Cr₂Br₃Cl₃, sheet; PBEsol (remark: doubtful); VBM depth below vacuum 6.18 eV
Ga2SeS (space group P-3m1), sheet, 1 layer; PBEsol+D3(BJ) (remark: doubtful); VBM depth below vacuum 5.74 eV